Compound & Space group & System & Theory & Lowest zone-center optical phonon frequency (negative if imaginary) [cm-1] \\
\hline
PdPt$_{3}$ & I4/mmm, no. 139 & on the lattice of PdCu3 & HSE06 & 140.1 \\